Hf2CoNiSi2 [R3m], neutral Ni-on-Si antisite (next to 3 Co and 1 Ni), 24-atom cell
functional: PBEsol+DMFT
largest persistent d-electron local moment in the paramagnet: 0.259 μ_B
largest instantaneous d-shell magnetic moment: 1.405 μ_B

Hf3TiS4Se4 [Cm], sheet, 1 layer
functional: HSE06+D3
calculated energy band gap: 1.08 eV